Crystal; Space group; Case; lab value; Method; Remark; Result
Sc2Pt3CuSi4; P-4m2; neutral Sc-on-Pt antisite (5-fold site), 40-atom cell, from the pure elements; -; r²SCAN+D3(BJ); doubtful: it includes the strain energy of another functional's geometry; formation energy 3.13 eV
AgCu5P; P4/mmm; neutral V(Cu) center (12-fold site), 28-atom cell, chemical potentials of the pure elements; -; DFT-r2SCAN; -; formation energy 0.90 eV
Cu8MgY3; Cm; neutral V(Cu) center (site 1 of 4), 36-atom cell, chemical potentials of the pure elements; -; r²SCAN+D3(BJ)-ATM; doubtful: it includes the strain energy of another functional's geometry; formation energy 1.34 eV
AsC4SbSn2Zr8; Imm2; -; -; DFT-PBEsol; -; volume 17.2 Å³/atom
CSb2Sc2Y2; I4/mmm; -; -; DFT-PBEsol; -; bulk modulus 87 GPa
ScAuSn; -; (10-10) film, about 8 Å thick (on the ordered crystal's own axes); -; mBEEF; -; density of states within about 0.2 eV of the Fermi level 0.600 states/eV per atom
NbWAl10; P312; -; -; DFT-PBEsol; -; density of states within about 0.4 eV of the Fermi level 0.427 states/eV per atom
Ni3Sn-type Pt3U; -; (0001) facet, slab thickness = 9.9 Å; -; DFT (LDA); doubtful: it includes the strain energy of another functional's geometry; surface energy 1.63 J/m2
Mn3Te8V; -; neutral vanadium-on-Mn antisite defect in a sheet, 36-atom simulation cell; -; GAM; doubtful: the moment doesn't fit the electron count, so bands are partly filled on this k-mesh; computed gap between filled and empty levels 0.000 eV
AuI2Rb3; I4/mmm; (100) facet, slab thickness = 7.6 Å; -; r²SCAN+D4; -; surface energy 0.22 J/m2
Zr5Se4; I4/m; -; -; MACE-MPA-0 (machine-learned potential); -; "elastic constant C44 42.66 GPa; Poisson's ratio (Hill average) 0.295; longitudinal speed of sound in a polycrystal 4.668 km/s; transverse speed of sound in a polycrystal 2.519 km/s; elastic Debye temperature 297.2 K"
Br2IZr; Amm2; neutral V(Br) center (site 3 of 3), 32-atom cell, chemical potentials of the pure elements; -; rVV10; -; formation energy 3.79 eV
AlCu4Ga3Zr4; P-43m; -; -; rMS-RPBEl; doubtful: it includes the strain energy of another functional's geometry; formation energy -0.40 eV/atom
Ba2BiKO5; Immm; (010) facet, slab thickness = 12.9 Å; -; r²SCAN+rVV10; -; electron affinity 3.62 eV
GeInPt5; P4/mmm; neutral V(In) center, 28-atom cell, chemical potentials of the pure elements; -; DFT-HSE06; doubtful: it includes the strain energy of another functional's geometry; formation energy 4.10 eV
Au5In2; C2/c; (001) facet, slab thickness = 3.8 Å; -; AM05; -; density of states within about 0.2 eV of the Fermi level 0.248 states/eV per atom
SbAs3P12; R3m; -; -; HSE06+D3(BJ); -; computed band gap 0.00 eV
rock-salt NSc; Fm-3m; -; Debye temperature 721 K; DFT-PBEsol; -; "Poisson's ratio (Hill average) 0.191; longitudinal speed of sound in a polycrystal 9.982 km/s; transverse speed of sound in a polycrystal 6.167 km/s; elastic Debye temperature 905.6 K"
SrZrAs2O8; C2/m; -; -; SCAN0; -; "computed widest gap near the Fermi level 6.598 eV; computed gap between filled and empty levels 6.598 eV"
AlBaMgPd; R3m; -; -; MACE-MPA-0 (machine-learned potential); -; volume 28.1 Å³/atom
AuPdSb2Sn6; C2; -; -; DFT (LDA); doubtful; density of states within about 0.2 eV of the Fermi level 0.422 states/eV per atom
δ-Al3Pd2; P-3m1; As(Al) center (11-fold site), 1-in-27 replacement; -; DFT-HSE06; -; density of states within about 0.4 eV of the Fermi level 0.206 states/eV per atom
AlAsB2P2; I-4m2; (100) facet, slab thickness = 3.4 Å; -; PET-OMAD-S+D3(BJ) (machine-learned potential); -; surface energy 1.18 J/m2
AlNTi; I-4m2; neutral Ti(Al) center, 30-atom simulation cell; -; DFT-HSE06; doubtful: the average over energy may be far from the value at the Fermi level itself, and can even change the other way; density of states within about 0.4 eV of the Fermi level 0.344 states/eV per atom